Computed values

Formula  Space group  Method  Softest optical mode frequency at q = 0 (negative if unstable) [1/cm]  Mean κ$_{lat}$ (T = 300 K) [W m-1 K-1]  Average κ$_{L}$ at 300 K (isotopically pure) [W m-1 K-1]
orthorhombic Al$_{3}$B$_{2}$Sb$_{5}$  Imm2  DFT-r2SCAN  56.25  29.22  30.69